We ran an independent-particle absorption spectrum (r2SCAN, shifted to HSE06's gap) on LiZnVO4 [R3, rhombohedral] (gap: HSE06, wavelength: 589, thickness: 500) and found that its computed blueshift of the optical absorption onset from the electronic band gap is 0.06 eV, its n(589 nm) is 1.94 and its 589 nm birefringence is 0.014.
We ran an independent-particle absorption spectrum (r2SCAN+rVV10, shifted to HSE06's gap) on Cd2(PO4)(OH) [P-1, triclinic] (gap: HSE06, wavelength: 589, thickness: 500) and found that its computed blueshift of the optical absorption onset from the electronic band gap is 0.71 eV, its spread in the absorption edge across light polarizations is 0.55 eV, its α at λ = 589 nm is 0.00 per μm, its maximum theoretical power conversion efficiency (PCE) of a solar absorber layer 500 nm thick is 0.0 %, its n(589 nm) is 1.72 and its 589 nm birefringence is 0.040.
When NaTeF5 [Cm, monoclinic] (gap: HSE06, wavelength: 589, thickness: 500) is calculated with an independent-particle absorption spectrum (r2SCAN, shifted to HSE06's gap), the computed blueshift of the optical absorption onset from the electronic band gap is 0.45 eV, the n(589 nm) is 1.53 and the 589 nm birefringence is 0.105.
We ran an independent-particle absorption spectrum (r2SCAN+rVV10, shifted to HSE06's gap) on TaS2Cl2 [C2/m] (gap: HSE06, wavelength: 589, thickness: 500) and found that its computed blueshift of the optical absorption onset from the electronic band gap is 0.40 eV, its n(589 nm) is 2.50 and its 589 nm birefringence is 0.258.
When CuGaCl4 [P-42c, tetragonal] (gap: HSE06, wavelength: 193, thickness: 500) is calculated with an independent-particle absorption spectrum (r2SCAN, shifted to HSE06's gap), the computed blueshift of the optical absorption onset from the electronic band gap is 0.12 eV, the n(193 nm) is 1.58 and the 193 nm birefringence is 0.008.
We ran an independent-particle absorption spectrum (r2SCAN, shifted to HSE06's gap) on tetragonal LiYF4 (gap: HSE06, wavelength: 589, thickness: 500) and found that its computed blueshift of the optical absorption onset from the electronic band gap is 0.02 eV, its n(589 nm) is 1.49 and its 589 nm birefringence is 0.013. Experiment gives it a refractive index of 1.46 (tetragonal, single crystal, average index).
When CsAlSiO4 [P31c, trigonal] (gap: HSE06, wavelength: 589, thickness: 500) is calculated with an independent-particle absorption spectrum (r2SCAN, shifted to HSE06's gap), the computed blueshift of the optical absorption onset from the electronic band gap is 1.53 eV, the spread in the absorption edge across light polarizations is 0.05 eV, the α at λ = 589 nm is 0.00 per μm, the maximum theoretical power conversion efficiency (PCE) of a solar absorber layer 500 nm thick is 0.0 %, the n(589 nm) is 1.59 and the 589 nm birefringence is 0.010. In experiments on CsAlSiO4 (phase not stated), the refractive index is 1.574 (at 589 nm, optically isotropic).
When Ruddlesden-Popper SrLa2Al2O7 (gap: HSE06, wavelength: 589, thickness: 500) is calculated with an independent-particle absorption spectrum (r2SCAN, shifted to HSE06's gap), the computed blueshift of the optical absorption onset from the electronic band gap is 1.12 eV, the spread in the absorption edge across light polarizations is 0.86 eV, the α at λ = 589 nm is 0.00 per μm, the maximum theoretical power conversion efficiency (PCE) of a solar absorber layer 500 nm thick is 0.0 %, the n(589 nm) is 1.98 and the 589 nm birefringence is 0.026.
We ran an independent-particle absorption spectrum (r2SCAN, shifted to HSE06's gap) on BaZnBr4 [I41/a, tetragonal] (gap: HSE06, wavelength: 589, thickness: 500) and found that its computed blueshift of the optical absorption onset from the electronic band gap is 0.04 eV, its n(589 nm) is 1.88 and its 589 nm birefringence is 0.013.